First-principles data

Crystal; Symmetry; Case; Theory; Remark; ⁹¹Zr anisotropic hyperfine coupling constant b (A∥ = a + 2b) [MHz]
baddeleyite (zirconium dioxide); -; nearest-neighbor V_O–Ga_Zr pair, charge -2, spin 1/2, on the O site with 3 Zr at a mean 2.09 Å, about C1 symmetry, nucleus: Zr with 7 O at 2.04 to 2.27 Å, 3.46 Å from the atom with the most spin; r2SCAN on HSE06 geometries; "hardly checked against measurements for such a metal; the orbital term is left out, and may be large; the isotropic part lacks core polarization; in a test radical the isotropic part was over 25% off the all-electron value"; 0.79
HZO; Pc; nearest-neighbor F_O–F_O pair, polar orthorhombic phase, Hf and Zr in alternate (001) planes, charge -1, spin 1/2, on the O site with 1 Hf and 2 Zr at a mean 2.11 Å and the O site with 1 Hf and 2 Zr at a mean 2.11 Å, about C1 symmetry, nucleus: Zr with 6 O at 2.09 to 2.55 Å and 1 F at 2.14 Å, 3.31 Å from the atom with the most spin; HSE06; "hardly checked against measurements for such a metal; this charge is never the stable one; the orbital term is left out, and may be large; the isotropic part lacks core polarization"; -8.01